Computed values

rhombohedral Cs<sub>4</sub>MgI<sub>6</sub> in R-3c was studied in r2SCAN meta-GGA, where its magnetic moment equals 0.00 μB/atom.
NaCu4As2 in R-3m was studied in r²SCAN+rVV10, where its density equals 6.38 g/cm³, its energy above competing phases equals 7 meV/atom, its cohesive energy equals 3.58 eV/atom and its states at Fermi level equals 0.28 per eV per atom.
Within r2SCAN meta-GGA, Na4Hf3F15 in R-3 is found to have a formation energy of -3.61 eV/atom.
Within isotropic Eliashberg theory in PBEsol, cubic BaAu in Fm-3m is found to have a superconducting temperature by isotropic Eliashberg theory of 0.0 K.
BaCu2O2 in I41/amd was studied in HSE06 hybrid DFT, where its theoretical least direct gap equals 2.58 eV.
CaSn2F6 in P-1 was studied in r²SCAN+rVV10, where its density equals 4.52 g/cm³, its energy above competing phases equals -8 meV/atom and its cohesive energy equals 4.67 eV/atom.
Within r2SCAN meta-GGA, monoclinic CClOF<sub>3</sub> in Cm is found to have a field gradient Vzz at Cl of 66.31 10²¹ V/m², an asymmetry η of the gradient at Cl of 0.02, a quadrupole resonance frequency of ³⁵Cl of 65.50 MHz and a quadrupole coupling of ³⁵Cl of 130.99 MHz.
Within r²SCAN, from the optical spectrum, tetragonal CuHgS<sub>2</sub> in I-42d is found to have a plasma energy of the free electrons of 3.48 eV.
orthorhombic ZrNBr in Pmmn was studied in r²SCAN+rVV10, averaged at 300 K, where its mean hole mass equals 0.83 mₑ.
Li2BAsO4 in Pc was studied in DFT (PBEsol), where its density equals 2.33 g/cm³.
Within r2SCAN meta-GGA, CaMnAsH in P4/nmm is found to have a magnetic moment of 0.00 μB/atom.
tetragonal Cs<sub>2</sub>CrVBr<sub>6</sub> in I4/mmm was studied in r²SCAN+U+rVV10, where its volume equals 30.5 Å³/atom.
Within DFT (PBEsol), rhombohedral Mg<sub>2</sub>Pd<sub>2</sub>Sn in R-3m (wavelength: 633, thickness: 10) is found to have a least plasma energy over polarisations of 5.54 eV, a ratio of the second-greatest to the greatest of the three principal plasma energies of 1, a reflectance at 633 nm of 45 %, a plasmonic quality −ε1/ε2 at 633 nm of 0.00, a lightness L* of 72 and a redness a* of 4.
NaI in R-3m was studied in r2SCAN meta-GGA, where its electronic permittivity by r2SCAN equals 3.21. In the lab, NaI (rock-salt, Fm-3m) shows an electronic permittivity of 2.91 (square of optical refractive index).
orthorhombic RbIBr<sub>2</sub> in Pnma was studied in r²SCAN+rVV10 with independent particles and HSE06's gap, where absorption reaches 1 per μm (remark: by direct transitions alone, 0.03 eV above the indirect gap), where its photon energy at which absorption reaches 1 per μm equals 3.06 eV.
Within r2SCAN meta-GGA, quartz-type BAsO<sub>4</sub> in P3<sub>1</sub>21 is found to have a theoretical band gap of 5.19 eV.